[PBEsol] Hf2Ta3Rh (space group R-3m): average DOS within approximately ±0.2 eV of the Fermi level = 0.480 states/eV per atom, arithmetic mean of the Voigt and Reuss shear moduli = 77.66 GPa, Hill Young's modulus E_H = 204.7 GPa, single-crystal elastic constant C11 = 282.3 GPa, single-crystal elastic constant C12 = 116.8 GPa, single-crystal elastic constant C13 = 149.0 GPa
[r2SCAN] Ga3BP4 (space group P-4m2): electron effective mass m* = 0.35 mₑ
[SevenNet-l3i5 (machine-learned potential)] NiCr (space group Pmma): min. optical phonon freq. at Γ (imag. as negative) = 80.58 cm^-1
[PBEsol] PtAl5 (space group C2/m): average DOS within approximately ±0.2 eV of the Fermi level = 0.334 states/eV per atom, arithmetic mean of the Voigt and Reuss shear moduli = 51.57 GPa, Hill Young's modulus E_H = 134.6 GPa, direction-averaged Drude plasma frequency = 6.960 eV, direction-averaged resistivity scaling figure of merit (ρ_0λ) = 10.17 10⁻¹⁶ Ω m², ν_VRH = 0.305
[HSE06] Zr2Ti2PbAs (space group I4mm): calculated electronic band gap = 0.00 eV
[SevenNet-l3i5 (machine-learned potential)] Hf4C2AsTe (space group P-6m2): formation energy per atom = -0.94 eV per atom
[r2SCAN] KMgRhCl6 (space group P312) (remark: doubtful): harmonic average of the effective mass of holes over crystal directions = 4.357 mₑ
[BEEF-vdW] Sr3InO (space group Pm-3m): compression modulus = 36 GPa